First-principles data

r2SCAN on r2SCAN+rVV10 geometries gives an O atom (in C5HF6O2; bonded to C, and to Y of the surface; one of 2 alike) of reacted hexafluoroacetylacetone (enol) (split into C5HF6O2 (on Y) and H (on O)) on hydroxylated (111)-oriented slab of bixbyite Y$_{2}$O$_{3}$ with 3.1 bridged OH groups per nm² (adsorbed at an areal density of 0.52/nm²) (remark: other products may be lower; less sure, as electrons probably drifted into a level that the hole pulls down) a Bader charge of O with the core hole (hole charge included) of -0.73 e and an extra electrons in the adsorbate's Bader volumes with the core hole relative to the ground state (overestimate of charge transfer) of 0.18.
r2SCAN on r2SCAN+rVV10 geometries gives a surface O atom (bonded to Si, and to Sb of the adsorbate; 0.3 Å below the adsorbate-free surface's top heavy atom) beside the adsorbed product of the step O-SbCl2* + H2S → O-SbCl(SH)* + HCl (earlier: SbCl3 binds at O-H and loses Cl as HCl) on (101) surface of α-cristobalite SiO$_{2}$ with a single-silanol density of 4.9 nm⁻² (adsorbed at an areal density of 0.61/nm²) (remark: the product may have lower forms; less sure, as electrons probably drifted into a level that the hole pulls down) a Bader charge of O with the core hole (hole charge included) of -0.85 e.
r²SCAN gives Al on Zr's site next to Ga on Hf's site in HfZrO4 (Pc) (polar orthorhombic phase, Hf and Zr in alternate (001) planes, charge -2) a q$_{Bader}$(O) for one atom 2.9 Å from the defect center (higher of 2 distinct values at this distance) of -1.28 e, a QTAIM charge of a single O atom 3.0 Å away from the defect centre of -1.33 e, a QTAIM charge of a single Zr atom 3.0 Å away from the defect centre of 2.66 e, a QTAIM charge of a single O atom 3.1 Å away from the defect centre of -1.33 e, a QTAIM charge of a single O atom 3.2 Å away from the defect centre of -1.43 e and a QTAIM charge of a single O atom 3.6 Å away from the defect centre of -1.40 e.
r²SCAN gives a pair made of a Sc dopant on a Hf site and a S dopant on an O site in monoclinic HfO$_{2}$ (P2$_{1}$/c) (charge state +1, at the O site coordinated by 3 Hf at 2.04–2.14 Å) a QTAIM charge of a single O atom 1.9 Å away from the defect centre of -1.19 e, a QTAIM charge of a single O atom 2.3 Å away from the defect centre of -1.36 e, a QTAIM charge of a single O atom 2.4 Å away from the defect centre of -1.30 e, a QTAIM charge of a single O atom 2.6 Å away from the defect centre of -1.35 e, a QTAIM charge of a single Hf atom 2.9 Å away from the defect centre of 2.61 e and a QTAIM charge of a single Hf atom 3.0 Å away from the defect centre of 2.56 e.